At the DFT-r2SCAN level, Eu<sub>3</sub>SbO<sub>6</sub> [R-3, rhombohedral] shows a plasma energy ħω_p of 0.29 eV, a v<sub>F</sub>,rms of 0.19 ×10⁵ m/s, a ρ<sub>0λ</sub> product of 118 ×10⁻¹⁶ Ω m², a smallest principal plasma frequency of 0.24 eV, an ω<sub>p</sub>,max of 0.32 eV and a ρλ along the most favorable axis of 105 ×10⁻¹⁶ Ω m².

According to DFT-r2SCAN, Sr<sub>2</sub>Pd<sub>2</sub>Ag<sub>3</sub> [C2/m, monoclinic] has a plasma energy ħω_p of 4.01 eV, a v<sub>F</sub>,rms of 6.30 ×10⁵ m/s, a ρ<sub>0λ</sub> product of 20.3 ×10⁻¹⁶ Ω m², a smallest principal plasma frequency of 3.61 eV, an ω<sub>p</sub>,max of 4.33 eV and a ρλ along the most favorable axis of 17.3 ×10⁻¹⁶ Ω m².

According to DFT-r2SCAN, Pd<sub>3</sub>PtAu<sub>12</sub> [P4/mmm, tetragonal] has a plasma energy ħω_p of 6.83 eV, a v<sub>F</sub>,rms of 9.63 ×10⁵ m/s, a ρ<sub>0λ</sub> product of 10.6 ×10⁻¹⁶ Ω m², a smallest principal plasma frequency of 6.80 eV, an ω<sub>p</sub>,max of 6.87 eV and a ρλ along the most favorable axis of 10.4 ×10⁻¹⁶ Ω m².

According to DFT-r2SCAN, CaPd4Si2 [P42/mnm] has a plasma energy ħω_p of 4.39 eV, a v<sub>F</sub>,rms of 4.81 ×10⁵ m/s, a ρ<sub>0λ</sub> product of 13.5 ×10⁻¹⁶ Ω m², a smallest principal plasma frequency of 3.98 eV, an ω<sub>p</sub>,max of 5.10 eV and a ρλ along the most favorable axis of 11.9 ×10⁻¹⁶ Ω m².

According to DFT-r2SCAN, Y<sub>6</sub>Sn<sub>2</sub>ON [Fm-3m, cubic] has a plasma energy ħω_p of 3.73 eV, a v<sub>F</sub>,rms of 4.20 ×10⁵ m/s and a ρ<sub>0λ</sub> product of 15.9 ×10⁻¹⁶ Ω m².

At the DFT-r2SCAN level, Mg2CoRuGe2 [Ibam] shows a plasma energy ħω_p of 2.85 eV, a v<sub>F</sub>,rms of 4.20 ×10⁵ m/s, a ρ<sub>0λ</sub> product of 26.7 ×10⁻¹⁶ Ω m², a smallest principal plasma frequency of 1.11 eV, an ω<sub>p</sub>,max of 4.00 eV and a ρλ along the most favorable axis of 13.1 ×10⁻¹⁶ Ω m².

According to DFT-r2SCAN, CaIr<sub>2</sub>Ga<sub>2</sub> [I4/mmm, tetragonal] has a plasma energy ħω_p of 3.08 eV, a v<sub>F</sub>,rms of 5.51 ×10⁵ m/s, a ρ<sub>0λ</sub> product of 30.0 ×10⁻¹⁶ Ω m², a smallest principal plasma frequency of 2.29 eV, an ω<sub>p</sub>,max of 3.41 eV and a ρλ along the most favorable axis of 24.8 ×10⁻¹⁶ Ω m².

At the DFT-r2SCAN level, Hf<sub>2</sub>ZrNi [P4/mmm, tetragonal] shows a plasma energy ħω_p of 4.00 eV, a v<sub>F</sub>,rms of 3.64 ×10⁵ m/s, a ρ<sub>0λ</sub> product of 12.0 ×10⁻¹⁶ Ω m², a smallest principal plasma frequency of 3.84 eV, an ω<sub>p</sub>,max of 4.08 eV and a ρλ along the most favorable axis of 11.6 ×10⁻¹⁶ Ω m².

According to DFT-r2SCAN, PtCu<sub>5</sub>Ga<sub>2</sub> [Pbam, orthorhombic] has a plasma energy ħω_p of 5.68 eV, a v<sub>F</sub>,rms of 6.96 ×10⁵ m/s, a ρ<sub>0λ</sub> product of 11.4 ×10⁻¹⁶ Ω m², a smallest principal plasma frequency of 5.46 eV, an ω<sub>p</sub>,max of 5.79 eV and a ρλ along the most favorable axis of 11.2 ×10⁻¹⁶ Ω m².

According to DFT-r2SCAN, CaPt<sub>2</sub> [P6<sub>3</sub>/mmc, hexagonal] has a plasma energy ħω_p of 3.06 eV, a v<sub>F</sub>,rms of 3.73 ×10⁵ m/s, a ρ<sub>0λ</sub> product of 21.7 ×10⁻¹⁶ Ω m², a smallest principal plasma frequency of 2.51 eV, an ω<sub>p</sub>,max of 3.30 eV and a ρλ along the most favorable axis of 20.2 ×10⁻¹⁶ Ω m².

At the DFT-r2SCAN level, Pd<sub>5</sub>GaSi [P4/mmm, tetragonal] shows a plasma energy ħω_p of 5.25 eV, a v<sub>F</sub>,rms of 7.42 ×10⁵ m/s, a ρ<sub>0λ</sub> product of 14.0 ×10⁻¹⁶ Ω m², a smallest principal plasma frequency of 5.07 eV, an ω<sub>p</sub>,max of 5.60 eV and a ρλ along the most favorable axis of 11.7 ×10⁻¹⁶ Ω m².

At the DFT-r2SCAN level, Mg<sub>5</sub>Sn<sub>2</sub> [Ibam, orthorhombic] shows a plasma energy ħω_p of 5.14 eV, a v<sub>F</sub>,rms of 8.03 ×10⁵ m/s, a ρ<sub>0λ</sub> product of 16.1 ×10⁻¹⁶ Ω m², a smallest principal plasma frequency of 4.73 eV, an ω<sub>p</sub>,max of 5.65 eV and a ρλ along the most favorable axis of 14.0 ×10⁻¹⁶ Ω m².

According to DFT-r2SCAN, Mg2Pt9Cu [P4/mmm] has a plasma energy ħω_p of 5.56 eV, a v<sub>F</sub>,rms of 4.46 ×10⁵ m/s, a ρ<sub>0λ</sub> product of 7.95 ×10⁻¹⁶ Ω m², a smallest principal plasma frequency of 5.16 eV, an ω<sub>p</sub>,max of 5.75 eV and a ρλ along the most favorable axis of 7.51 ×10⁻¹⁶ Ω m².

According to r²SCAN+rVV10, BaCa<sub>3</sub>Ni [Pmn2<sub>1</sub>, orthorhombic] has a plasma energy ħω_p of 1.69 eV, a v<sub>F</sub>,rms of 2.59 ×10⁵ m/s, a ρ<sub>0λ</sub> product of 48.3 ×10⁻¹⁶ Ω m², a smallest principal plasma frequency of 1.45 eV, an ω<sub>p</sub>,max of 1.81 eV and a ρλ along the most favorable axis of 42.8 ×10⁻¹⁶ Ω m².

According to DFT-r2SCAN, Pd<sub>4</sub>BiSb [C2/m, monoclinic] has a plasma energy ħω_p of 6.13 eV, a v<sub>F</sub>,rms of 8.26 ×10⁵ m/s, a ρ<sub>0λ</sub> product of 11.2 ×10⁻¹⁶ Ω m², a smallest principal plasma frequency of 5.87 eV, an ω<sub>p</sub>,max of 6.47 eV and a ρλ along the most favorable axis of 9.96 ×10⁻¹⁶ Ω m².

At the DFT-r2SCAN level, Ca<sub>5</sub>Rh<sub>2</sub>Au<sub>2</sub> [Cmce, orthorhombic] shows a plasma energy ħω_p of 2.17 eV, a v<sub>F</sub>,rms of 3.12 ×10⁵ m/s, a ρ<sub>0λ</sub> product of 35.8 ×10⁻¹⁶ Ω m², a smallest principal plasma frequency of 2.04 eV, an ω<sub>p</sub>,max of 2.37 eV and a ρλ along the most favorable axis of 34.9 ×10⁻¹⁶ Ω m².

At the DFT-r2SCAN level, Ba2Ag2Zn [C2/m] shows a plasma energy ħω_p of 2.60 eV, a v<sub>F</sub>,rms of 3.67 ×10⁵ m/s, a ρ<sub>0λ</sub> product of 28.8 ×10⁻¹⁶ Ω m², a smallest principal plasma frequency of 2.03 eV, an ω<sub>p</sub>,max of 2.90 eV and a ρλ along the most favorable axis of 24.7 ×10⁻¹⁶ Ω m².

At the DFT-r2SCAN level, SmCuCd [P-62m] shows a plasma energy ħω_p of 4.01 eV, a v<sub>F</sub>,rms of 4.33 ×10⁵ m/s, a ρ<sub>0λ</sub> product of 14.4 ×10⁻¹⁶ Ω m², a smallest principal plasma frequency of 3.50 eV, an ω<sub>p</sub>,max of 4.88 eV and a ρλ along the most favorable axis of 8.96 ×10⁻¹⁶ Ω m².

At the DFT-r2SCAN level, Zr<sub>2</sub>Ni<sub>4</sub>AlSi<sub>3</sub> [P-4m2, tetragonal] shows a plasma energy ħω_p of 4.37 eV, a v<sub>F</sub>,rms of 4.89 ×10⁵ m/s, a ρ<sub>0λ</sub> product of 13.3 ×10⁻¹⁶ Ω m², a smallest principal plasma frequency of 3.85 eV, an ω<sub>p</sub>,max of 4.61 eV and a ρλ along the most favorable axis of 11.6 ×10⁻¹⁶ Ω m².

At the DFT-r2SCAN level, Ca2NiAs2 [Cmc21] shows a plasma energy ħω_p of 2.47 eV, a v<sub>F</sub>,rms of 3.39 ×10⁵ m/s, a ρ<sub>0λ</sub> product of 30.2 ×10⁻¹⁶ Ω m², a smallest principal plasma frequency of 0.41 eV, an ω<sub>p</sub>,max of 4.08 eV and a ρλ along the most favorable axis of 11.4 ×10⁻¹⁶ Ω m².

According to DFT-r2SCAN, Y<sub>3</sub>Ru<sub>2</sub>Sn<sub>3</sub> [C2/m, monoclinic] has a plasma energy ħω_p of 3.25 eV, a v<sub>F</sub>,rms of 4.47 ×10⁵ m/s, a ρ<sub>0λ</sub> product of 22.5 ×10⁻¹⁶ Ω m², a smallest principal plasma frequency of 2.75 eV, an ω<sub>p</sub>,max of 3.80 eV and a ρλ along the most favorable axis of 18.6 ×10⁻¹⁶ Ω m².

At the r²SCAN+rVV10 level, 1T-CoSe<sub>2</sub> shows a plasma energy ħω_p of 4.37 eV, a v<sub>F</sub>,rms of 4.88 ×10⁵ m/s, a ρ<sub>0λ</sub> product of 13.1 ×10⁻¹⁶ Ω m², a smallest principal plasma frequency of 3.20 eV, an ω<sub>p</sub>,max of 4.85 eV and a ρλ along the most favorable axis of 10.6 ×10⁻¹⁶ Ω m².

At the DFT-r2SCAN level, Mn<sub>3</sub>Ga<sub>2</sub>Al<sub>2</sub> [C2/m, monoclinic] shows a plasma energy ħω_p of 2.90 eV, a v<sub>F</sub>,rms of 3.45 ×10⁵ m/s, a ρ<sub>0λ</sub> product of 21.5 ×10⁻¹⁶ Ω m², a smallest principal plasma frequency of 2.48 eV, an ω<sub>p</sub>,max of 3.15 eV and a ρλ along the most favorable axis of 17.8 ×10⁻¹⁶ Ω m².

According to DFT-r2SCAN, MnNi4Pt [Cmmm] has a plasma energy ħω_p of 5.38 eV, a v<sub>F</sub>,rms of 4.47 ×10⁵ m/s, a ρ<sub>0λ</sub> product of 10.1 ×10⁻¹⁶ Ω m², a smallest principal plasma frequency of 5.34 eV, an ω<sub>p</sub>,max of 5.41 eV and a ρλ along the most favorable axis of 9.64 ×10⁻¹⁶ Ω m².